{"formula": "B at the Rh(111)/Ti(0001) coincidence interface", "case": "one solute atom per 1.00 nm², matched at 16:13 surface cells, rotated by 13.9°, Ti strained by 1.6% and 1.6%", "xc": "PBEsol", "remark": "the same calculation in r2SCAN missed its lab check; an idealized interface, with no sites tried inside the Ti; a lower structure may exist; a lower, rearranged form on a fracture surface isn't counted; the conductor would break within itself first", "Rice-Wang change in the work of separation per solute atom (negative if embrittling) (solute on the Rh fracture surface) [eV]": -0.02}
{"formula": "Mg on Al sites at the (211) twin boundary in θ-CuAl2", "case": "one solute atom per 0.74 nm²", "xc": "PBEsol", "remark": "not checked against measurements", "Rice-Wang change in the work of separation per solute atom (negative if embrittling) (solute at its most stable site on either fracture surface) [eV]": -0.18}